With DFT (PBEsol), we obtain for AlAgPtCo in F-43m (lattice parameters set to RuPtAgAl values) a net magnetic moment of 0.2 μB/atom.

Calculations on Cu$_{5}$Ag$_{2}$Mn$_{3}$ in P4/mmm (ε$_{biax}$ = +1.6% in the (001) plane, all other strains zero) with DFT-LDA yield a net magnetic moment of 1.1 μB/atom.

With r2SCAN meta-GGA, we obtain for MoMnN$_{2}$ in P-6m2 a net magnetic moment of 0.0 μB/atom.

With DFT (PBE), we obtain for Al$_{9}$FeNa$_{3}$Si$_{5}$ in P-62m a net magnetic moment of 0.0 μB/atom.

Calculations on Nb$_{2}$VScO$_{8}$ in C222 with HSE06 hybrid DFT yield a net magnetic moment of 0.2 μB/atom.

With DFT (PBE), we obtain for CrFeNi2P2 in P-62m (-1.5% biaxial strain in the (0001) plane) a net magnetic moment of 0.4 μB/atom.

Calculations on FeGdGe$_{2}$O$_{7}$ in Cmme with PBE+U yield a net magnetic moment of 1.1 μB/atom.

Calculations on FeW in Cmmm ([001] axis strained uniaxially by +2%) with DFT (PBEsol) yield a net magnetic moment of 0.0 μB/atom.

With rev-vdW-DF2, we obtain for MnGeCl$_{6}$ in R3 a net magnetic moment of 0.6 μB/atom.

Calculations on manganese(II) telluride in Fm-3m (ferromagnetic (111) planes stacked antiferromagnetically) with DFT (PBEsol) yield a net magnetic moment of 0.0 μB/atom.

With r2SCAN meta-GGA, we obtain for Mn$_{8}$Rb$_{2}$O$_{17}$ in C2/m a net magnetic moment of 0.9 μB/atom.

With DFT (PBE), we obtain for CoPt2Ni in Cmmm (-0.75% biaxial strain in the (100) plane) (remark: not the ground state) a net magnetic moment of 0.0 μB/atom.